DFT results

crystal & system & functional & remark & κL at 200 K [W/m·K] & κL at 400 K [W/m·K] & κL at 600 K [W/m·K] \\
\hline
4H-SiC & hafnium substituting for silicon (HfSi), polytype 4H, quasicubic silicon site, 1×10^20 charge-neutral defects per cm³, mean over all directions & HSE06 (partly with r2SCAN force constants) + T-matrix and Boltzmann transport & the same calculation in r2SCAN missed its lab check; from a small supercell, whose images affect the defect strongly & 184 & 114 & 84.4 \\